Computed values

compound & system & theory & average bond length between the Al adatom and the host atoms [angstrom] & average Al–substrate bond length for Al incorporated in the top layer [angstrom] \\
\hline
clean Si(001)-2×1 & reaction Al (adatom) + Si (top layer) → Al (top layer) + Si (adatom) (incorporation of an adatom), 2.36 nm² cell & r2SCAN+rVV10 & 2.57 & 2.41 \\